{"compound": "K5As2O4(N3)3", "space_group": "P1", "system": "gap: HSE06, wavelength: 589, thickness: 500", "method": "r2SCAN+rVV10 with independent particles and HSE06's gap, where absorption reaches 1 per μm", "remark": "by direct transitions alone, 0.07 eV above the indirect gap", "photon energy at which the absorption coefficient reaches 1 μm⁻¹ [eV]": 5.16}
{"compound": "orthorhombic CaHfO3", "space_group": "Pnma", "system": "gap: HSE06, wavelength: 589, thickness: 500", "method": "r2SCAN+rVV10 with independent particles and HSE06's gap, where absorption reaches 1 per μm", "photon energy at which the absorption coefficient reaches 1 μm⁻¹ [eV]": 6.30}
{"compound": "BKSe₃Tl₂", "space_group": "P2₁/m", "system": "gap: HSE06, wavelength: 589, thickness: 500", "method": "r2SCAN with independent particles and HSE06's gap, where absorption reaches 1 per μm", "remark": "0.35 eV above the gap", "photon energy at which the absorption coefficient reaches 1 μm⁻¹ [eV]": 2.15}
{"compound": "Fe₃O₆V", "space_group": "R3", "system": "gap: HSE06, wavelength: 589, thickness: 500", "method": "r2SCAN+U with independent particles and HSE06's gap, where absorption reaches 1 per μm", "remark": "by direct transitions alone, 0.07 eV above the indirect gap", "photon energy at which the absorption coefficient reaches 1 μm⁻¹ [eV]": 2.13}
{"compound": "As₄Ga₂GeK₂", "space_group": "Ibam", "system": "gap: HSE06, wavelength: 808, thickness: 500", "method": "r2SCAN with independent particles and HSE06's gap, where absorption reaches 1 per μm", "remark": "0.90 eV above the gap", "photon energy at which the absorption coefficient reaches 1 μm⁻¹ [eV]": 2.12}
{"compound": "Cl₂NbO", "space_group": "P2₁/c", "system": "gap: HSE06, wavelength: 589, thickness: 500", "method": "r2SCAN+rVV10 with independent particles and HSE06's gap, where absorption reaches 1 per μm", "remark": "by direct transitions alone, 0.27 eV above the indirect gap", "photon energy at which the absorption coefficient reaches 1 μm⁻¹ [eV]": 2.01}
{"compound": "KGeCl3", "space_group": "P21/m", "system": "gap: G0W0, wavelength: 589, thickness: 500", "method": "r2SCAN with independent particles and G0W0's gap, where absorption reaches 1 per μm", "remark": "by direct transitions alone, 0.02 eV above the indirect gap", "photon energy at which the absorption coefficient reaches 1 μm⁻¹ [eV]": 6.03}
{"compound": "chalcopyrite CdSiAs2", "space_group": "I-42d", "system": "gap: HSE06, wavelength: 589, thickness: 500", "method": "r2SCAN+rVV10 with independent particles and HSE06's gap, where absorption reaches 1 per μm", "photon energy at which the absorption coefficient reaches 1 μm⁻¹ [eV]": 1.77}
{"compound": "Al₄InP₅", "space_group": "R3m", "system": "gap: HSE06, wavelength: 589, thickness: 500", "method": "r2SCAN with independent particles and HSE06's gap, where absorption reaches 1 per μm", "remark": "by direct transitions alone, 1.32 eV above the indirect gap", "photon energy at which the absorption coefficient reaches 1 μm⁻¹ [eV]": 3.10}
{"compound": "HLuMoO₅", "space_group": "P2₁/c", "system": "gap: HSE06, wavelength: 589, thickness: 500", "method": "r2SCAN with independent particles and HSE06's gap, where absorption reaches 1 per μm", "remark": "by direct transitions alone, 0.07 eV above the indirect gap", "photon energy at which the absorption coefficient reaches 1 μm⁻¹ [eV]": 4.96}
{"compound": "ErS₂", "space_group": "P2₁/c", "system": "gap: HSE06, wavelength: 589, thickness: 500", "method": "PBE with independent particles and HSE06's gap, where absorption reaches 1 per μm", "remark": "by direct transitions alone, 1.57 eV above the indirect gap", "photon energy at which the absorption coefficient reaches 1 μm⁻¹ [eV]": 2.59}
{"compound": "AgF₄Li", "space_group": "C2/m", "system": "gap: HSE06, wavelength: 589, thickness: 500", "method": "r2SCAN with independent particles and HSE06's gap, where absorption reaches 1 per μm", "remark": "by direct transitions alone, 0.32 eV above the indirect gap", "photon energy at which the absorption coefficient reaches 1 μm⁻¹ [eV]": 3.23}
{"compound": "Se₄SnSr₃", "space_group": "R3m", "system": "gap: HSE06, wavelength: 589, thickness: 500", "method": "r2SCAN+rVV10 with independent particles and HSE06's gap, where absorption reaches 1 per μm", "photon energy at which the absorption coefficient reaches 1 μm⁻¹ [eV]": 1.36}
{"compound": "wurtzite MgS", "system": "gap: HSE06, wavelength: 589, thickness: 500", "method": "r2SCAN with independent particles and HSE06's gap, where absorption reaches 1 per μm", "photon energy at which the absorption coefficient reaches 1 μm⁻¹ [eV]": 4.62}
{"compound": "rhombohedral perovskite Cl₃CsGe", "system": "gap: G0W0, wavelength: 589, thickness: 500", "method": "r2SCAN+rVV10 with independent particles and G0W0's gap, where absorption reaches 1 per μm", "photon energy at which the absorption coefficient reaches 1 μm⁻¹ [eV]": 3.39}
{"compound": "CsHfO₄Sc", "space_group": "P1̄", "system": "gap: HSE06, wavelength: 589, thickness: 500", "method": "r2SCAN with independent particles and HSE06's gap, where absorption reaches 1 per μm", "remark": "by direct transitions alone, 0.28 eV above the indirect gap", "photon energy at which the absorption coefficient reaches 1 μm⁻¹ [eV]": 5.72}
{"compound": "I₆PtRa", "space_group": "C2/c", "system": "gap: HSE06, wavelength: 589, thickness: 500", "method": "r2SCAN+rVV10 with independent particles and HSE06's gap, where absorption reaches 1 per μm", "remark": "by direct transitions alone, 0.40 eV above the indirect gap", "photon energy at which the absorption coefficient reaches 1 μm⁻¹ [eV]": 1.70}
{"compound": "P₃RbZn₄", "space_group": "P4/mmm", "system": "gap: HSE06, wavelength: 589, thickness: 500", "method": "r2SCAN with independent particles and HSE06's gap, where absorption reaches 1 per μm", "remark": "1.33 eV above the gap", "photon energy at which the absorption coefficient reaches 1 μm⁻¹ [eV]": 2.30}
{"compound": "Fr₂GeH₆", "space_group": "Fm3̄m", "system": "gap: HSE06, wavelength: 589, thickness: 500", "method": "r2SCAN with independent particles and HSE06's gap, where absorption reaches 1 per μm", "remark": "by direct transitions alone, 1.72 eV above the indirect gap", "photon energy at which the absorption coefficient reaches 1 μm⁻¹ [eV]": 4.03}
{"compound": "scacchite (MnCl2)", "space_group": "R-3m", "system": "gap: HSE06, wavelength: 589, thickness: 500", "method": "r2SCAN+U+rVV10 with independent particles and HSE06's gap, where absorption reaches 1 per μm", "remark": "by direct transitions alone, 1.12 eV above the indirect gap", "photon energy at which the absorption coefficient reaches 1 μm⁻¹ [eV]": 5.79}
{"compound": "MnFeO2", "space_group": "C2/m", "system": "gap: own, wavelength: 589, thickness: 500", "method": "r2SCAN+U with independent particles and r2SCAN+U's gap, where absorption reaches 1 per μm", "remark": "by direct transitions alone, 1.46 eV above the indirect gap", "photon energy at which the absorption coefficient reaches 1 μm⁻¹ [eV]": 3.10}
{"compound": "BaMg₂Mo₃O₁₂", "space_group": "R3̄c", "system": "gap: HSE06, wavelength: 325, thickness: 500", "method": "r2SCAN+U with independent particles and HSE06's gap, where absorption reaches 1 per μm", "photon energy at which the absorption coefficient reaches 1 μm⁻¹ [eV]": 5.76}
{"compound": "Al₄BaTe₇", "space_group": "Pmn2₁", "system": "gap: HSE06, wavelength: 450, thickness: 500", "method": "r2SCAN+rVV10 with independent particles and HSE06's gap, where absorption reaches 1 per μm", "remark": "0.43 eV above the gap", "photon energy at which the absorption coefficient reaches 1 μm⁻¹ [eV]": 2.63}
{"compound": "KNbSe₂", "space_group": "P6₃/mmc", "system": "gap: HSE06, wavelength: 589, thickness: 500", "method": "r2SCAN+rVV10 with independent particles and HSE06's gap, where absorption reaches 1 per μm", "remark": "by direct transitions alone, 0.20 eV above the indirect gap", "photon energy at which the absorption coefficient reaches 1 μm⁻¹ [eV]": 1.43}